(0 1 0) monoclinic SrCF surface [C2/m, monoclinic], 10.2 Å slab by PBEsol+D3(BJ) (remark: doubtful: it includes the strain energy of another functional's geometry) -> surface energy per unit area 0.84 J/m^2
(1 0 0) tetragonal Sr<sub>2</sub>Ca<sub>2</sub>SbBiO surface [I4mm, tetragonal], 9.5 Å slab by HISS+SOC -> E<sub>vac</sub> − E<sub>VBM</sub> 2.75 eV
CdZnS<sub>2</sub> (cadmium zinc sulfide), (110) film, t<sub>film</sub> ≈ 10 Å, surface ∥ parent {21-30}_hex, Se replacing the outermost S by HSE06 -> calculated smallest direct gap 2.564 eV
trigonal Ca<sub>3</sub>Mg<sub>6</sub>Sb<sub>2</sub>PAs<sub>3</sub> [P31m, trigonal] by PET-OMAD-S+D3(BJ) (machine-learned potential) -> incompressibility 53 GPa
trigonal InGaF<sub>6</sub> (indium gallium fluoride) [P-31c, trigonal], neutral Ga antisite on the In site, 48 atoms per supercell by HSE06 -> calculated largest gap near E<sub>F</sub> 6.891 eV, calculated energy gap between occupied and unoccupied states 6.891 eV
trigonal Rb<sub>2</sub>LiCrI<sub>6</sub> (rubidium lithium chromium iodide) [P-3m1, trigonal], (10-10) face, 6.8 Å slab by r2SCAN+rVV10 -> magnetic moment 0.30 Bohr magnetons per atom
monoclinic SrCaPdGa intermetallic [C2, monoclinic], Ga-site In, 1 out of 7 by PBEsol -> ΔE<sub>sub</sub> 0.23 eV
rhombohedral Cd<sub>2</sub>BiSbO<sub>6</sub> [R3, rhombohedral] by revTPSS (remark: doubtful: it includes the strain energy of another functional's geometry) -> mixing energy relative to CdBiO<sub>3</sub> and CdSbO<sub>3</sub> in the R3 structure -133.4 meV atom⁻¹